{"formula": "Ba5SrO6", "sg": "C2/m", "case": "Li on the Sr site (LiSr), growth conditions most conducive to defect formation", "xc": "r2SCAN with HSE06 band edges", "ΔEf(q = +1) with the Fermi energy at the VBM [eV]": 1.71, "ΔEf(q = -1) with the Fermi energy at the VBM [eV]": 2.38}
{"formula": "Rb2CdCl4", "sg": "I4/mmm", "case": "(101) surface, ending in half a plane of Cl over Rb", "xc": "r2SCAN+rVV10", "E_surf [J m-2]": 0.3}
{"formula": "Ga5As3Se3", "sg": "Pmm2", "case": "interstitial H", "xc": "HSE06", "(1+/0) donor level above the valence band [eV]": 1.46, "(1+/0) donor level below the conduction band [eV]": 0.01, "(0/1-) acceptor level above the valence band [eV]": 1.47, "(0/1-) acceptor level below the conduction band [eV]": 0.00}
{"formula": "SbAsTeSe2", "sg": "R3m", "case": "Te vacancy (VTe), growth conditions most conducive to defect formation", "xc": "r2SCAN+rVV10 with HSE06 band edges", "remark": "further charges may be stable", "energy of defect formation with the Fermi level at the gap centre [eV]": 1.19}
{"formula": "m-ZrO2", "case": "Hf on the Zr site neighboring C on the O site (HfZr–CO)", "xc": "PBE0", "remark": "C_O–Hf_Zr(+6) may not be converged", "(6+/4+) transition level above the valence band [eV]": 2.88}
{"formula": "BaGa4O7", "sg": "P63/m", "case": "Ba and Ga on each other's sites, charge: 0", "xc": "r²SCAN", "site-exchange energy for two neighboring atoms [eV]": 7.86}
{"formula": "AsSF", "sg": "P2_1/m", "case": "native F interstitial (F_i), growth conditions most conducive to defect formation", "xc": "r2SCAN+rVV10 with HSE06 band edges", "energy of defect formation with the Fermi level at the gap centre [eV]": 0.78}
{"formula": "Sc2C", "sg": "P-3m1", "case": "(01-13) surface, ending in Sc over C", "xc": "r²SCAN", "change in distance of the outermost Sc atoms from the slab midplane on relaxation [Å]": -0.12}